First-principles data

We ran r²SCAN on trigonal BaGa2Au3 (P-3m1, #164) and found that its energy of formation is -0.51 eV per atom.
When orthorhombic Pb2SnSe3 (Immm, #71) is calculated with r2SCAN+rVV10 (remark: doubtful: it includes the strain energy of another functional's geometry), the energy of formation is -0.61 eV per atom.